Simulation summary

We ran DFT (PBEsol) on the solute Au on the (111) surface of Ni (Fm-3m) (unreconstructed, with the B step (close-packed, with a triangular microfacet), on the vicinal (332) surface with terraces 11.3 Å wide, one Au per 7.3 Å of step, with Au attached to the step as an adatom) and found that its vertical distance above the unrelaxed step edge is 0.10 Å, its Δx from the unrelaxed step edge (+x towards the lower terrace) is 2.16 Å and its minimum Au-Ni distance is 2.55 Å.
We ran transition-state theory on r2SCAN+rVV10 on MoCl5 adsorbed on a full inhibitor layer of pivalic acid (bound by tBuCOOH + OH* → C5H9O2* + H2O; 3.6 per nm²), less one molecule per cell, on amorphous Al$_2$O$_3$ surface bearing 7.2 OH groups per nm² (1.11 nm² supercell, gas pressure 10 Pa) (remark: not checked against measurements; one patch of a glass that a learned potential made; the slab has a lower form; with estimated vibrations) and found that its base-10 logarithm of the equilibrium fractional coverage of the intact adsorbate at 400 °C, without reactions is -7.7.
We ran RPBE//rev-vdW-DF2 on CCHCHC(CH)CHC* → CCHCHC(C)CHC* + H* on Ru(0001) and found that its E$_{TS}$ − E$_{IS}$, with the adsorbed reactant as initial state is 0.18 eV.
When a free-standing (100) film of 6 cation layers cut from polar orthorhombic (Pca21) Hf0.5Zr0.5O2 (polar axis c, Hf and Zr in alternate planes, 1×2 cell, bare, doped with 1 Ti for Hf per 51 Å² cell, dopants in the outermost cation layer at the face with the lower vacuum level before doping) is calculated with r2SCAN+rVV10 (remark: not checked against measurements), the solution energy relative to rutile TiO$_2$ and monoclinic HfO$_2$ is -0.641 eV per Ti and the ΔE$_{vac}$(doped) − ΔE$_{vac}$(undoped), both taken as the originally higher-E$_{vac}$ face minus the originally lower one is -0.84 eV.